## tiemannite (HgSe), phosphorus-for-mercury substitution (P_Hg), substituted fraction x = 1/16
SevenNet-0 (machine-learned potential) results
energy of substitution: 1.28 eV

## (1 1 0)-oriented Cu2LiSi surface (space group Fm-3m), film 8.0 angstroms in thickness
PBEsol+D3(BJ) results
WF: 4.02 eV

## (0 1 0)-oriented SnGe3Se3Te surface (space group Cm), film 10.1 angstroms in thickness
HSE06 hybrid DFT results
electron affinity (EA): 3.90 eV

## Mg5TiIr6 (space group Immm), (001) surface, 13.0 Å film
HSE06 hybrid DFT results
calculated Eg: 0.00 eV

## (1 1 0)-oriented Co5Si surface (space group P4/mmm), film 7.3 angstroms in thickness
DFT (PBEsol) results
WF: 4.82 eV

## Cu2Pd5Hf (space group I4/mmm)
r2SCAN meta-GGA results
a: 4.047 Å
c-axis lattice parameter: 14.19 Å
density: 11.97 g cm⁻³
mean NN distance: 2.643 Å
closest atom–atom distance: 2.596 Å

## Mo2SSeTe2 (space group Cm), 2D sheet, thickness 1 layer
r2SCAN+D3(BJ) results
electron band mass: 0.52 m_0

## PbCs2Br4 (space group C2/m)
DFT (PBEsol) results
atomic volume: 38.6 Å3/atom

## (10-10)-oriented CuMgAs surface (space group P63mc), film 17.7 angstroms in thickness
BEEF-vdW results
remark: doubtful: it includes the strain energy of another functional's geometry
E_surf: 0.96 J/m2

## Ga8NiMg2 (space group P4/mmm), neutral vacancy on the gallium sublattice (V_Ga) (site 1 of 3), 33-atom supercell, referenced to the pure elements
PET-OMat-S (machine-learned potential) results
defect formation energy: 0.16 eV

## TiZrSe4 (space group P2/m), vanadium-for-zirconium substitution, substituted fraction x = 1/4
rVV10 results
N(E) within ~0.4 eV of EF: 0.360 states/eV per atom
near-EF spin polarization: 35.75 %
net spin magnetic moment per cell: 1.401 μ_B
largest atomic spin magnetic moment: 1.274 μ_B

## Al2BiTiO6 (space group R3), neutral lithium interstitial (Li_i), calculated in a cell of 40 atoms
r2SCAN+D3(BJ) results
remark: doubtful: the run may have ended in a false, metastable or unconverged electronic or spin state
N(E) within ~0.4 eV of EF: 0.191 states/eV per atom

## ZnCdMgSe3 (space group P3m1), aluminum-for-zinc substitution (Al_Zn) (site 2 of 2), substituted fraction x = 1/6
r2SCAN meta-GGA results
remark: doubtful: the moment doesn't fit the electron count, so bands are partly filled on this k-mesh
net spin magnetic moment per cell: 0.546 μ_B
largest atomic spin magnetic moment: 0.036 μ_B

## CoRuMg2Sb2 (space group C2/c), neutral vacancy on the cobalt sublattice (V_Co), 24-atom supercell, referenced to the pure elements
PET-OMat-S (machine-learned potential) results
defect formation energy: 0.24 eV

## Ca4AuGa3 (space group Pmm2), Ag substituting for Au, 1 in 4
HSE06 hybrid DFT results
energy of substitution: 0.97 eV

## Cd2MgTe2Se (space group P1)
PET-OMat-S (machine-learned potential) results
modulus of rigidity (Hill average): 13.60 GPa
Hill-averaged Young's modulus: 36.40 GPa
Γ-point frequency of the computational cell's topmost phonon branch: 262.3 1/cm
mixing enthalpy with respect to Cc MgCd2Te3 and Cc MgCd2Se3: 12.04 meV/atom
Voigt-Reuss-Hill Poisson ratio ν_VRH: 0.338
speed of sound (longitudinal, polycrystalline): 3.388 km/s

## (1 1 0)-oriented AlWNbTi surface (space group P4mm), film 11.5 angstroms in thickness
HSE06 hybrid DFT results
WF: 4.70 eV

## WC-type MoN (space group P-6m2), Br substituting for N, 3.7% Br
DFT-LDA results
N(E) within ~0.4 eV of EF: 0.581 states/eV per atom

## AgLaCs2I6, film, in (10-10) orientation,, ~7 Å thick
DFT (PBEsol) results
ionization potential: 5.07 eV

## Ca10N4SeS3 (space group P1)
r2SCAN+D4 results
remark: doubtful
hole effective mass (harmonic mean over directions): 1.730 m_0

## WTaSe4 (space group P-6m2)
DFT-LDA results
N(E) within ~0.4 eV of EF: 0.379 states/eV per atom

## (1 1 0)-oriented Al2MnV surface (space group F-43m), film 8.3 angstroms in thickness
HLE16 results
largest atomic spin magnetic moment: 4.168 μ_B

## AuCaSrAsO6 (space group Cm)
LAK results
remark: doubtful: it includes the strain energy of another functional's geometry
mixing enthalpy with respect to C2/m Sr2AuAsO6 and C2/m Ca2AuAsO6: 10.12 meV/atom

## Cd2MgSTe2 (space group P3m1)
DFT (PBEsol) results
atomic volume: 30.5 Å3/atom

## Cu2GeTe3 (space group Cm), tin-for-germanium substitution (Sn_Ge), substituted fraction x = 1/5
DFT (PBEsol) results
energy of substitution: -0.20 eV

## Sn3SiGe4 (space group Amm2), neutral Sn vacancy (next to 2 Ge, 1 Si and 1 Sn), 32-atom cell
r2SCAN+D3(BJ) results
remark: doubtful: a label or description may not fit the structure that was computed
N(E) within ~0.4 eV of EF: 0.201 states/eV per atom

## Ba2IrAuGe (space group P4/nmm), (110) surface, 6.5 Å film
r2SCAN meta-GGA results
WF: 2.38 eV

## VTiO4 (space group Pmc21)
SOGGA results
largest atomic spin magnetic moment: 0.967 μ_B

## AlMnTlF6 (space group P312), chlorine-for-fluorine substitution (Cl_F), substituted fraction x = 1/18
DFT (PBEsol) results
energy of substitution: 2.13 eV

## ScRh3 (space group Pm-3m), (311) surface, 5.8 Å film
r2SCAN+rVV10 results
E_surf: 2.68 J/m2

## Sn2RuZr6 (space group P-62m), neutral zirconium on the tin site (Zr_Sn), calculated in a cell of 27 atoms
SOGGA results
N(E) within ~0.4 eV of EF: 1.059 states/eV per atom

## Bi2SSe2 (space group Pnma)
MS0 results
remark: doubtful: it includes the strain energy of another functional's geometry
formation energy: -0.28 eV/atom